Calculated properties

We ran PBEsol on HSE06 geometries on Y_Al–V_N in 2H-aluminum nitride (charge 0, spin 1/2, about Cs symmetry, nucleus: Al with 3 N at 1.87 to 1.92 Å, 2.93 Å from the atom with the most spin) and found that its ²⁷Al quadrupolar coupling constant is 7.71 MHz and its net unpaired spin inside the atomic Voronoi polyhedron is 0.217 electrons.